Simulation summary

crystal, space group, theory, energy of cohesion [eV per atom], experiment
NaCl-type ThS, -, r2SCAN+rVV10, 6.79, cohesive energy = 6.55 eV per atom (heat of atomization)
Mn3 O8 Ta2, "I4_1/a, no. 88", r2SCAN, 6.30, -
pyrochlore AgSbO3, -, r2SCAN+rVV10, 4.10, -
monoclinic CuO, C2/c, r2SCAN, 4.13, cohesive energy = 741 kJ/mol (heats of formation)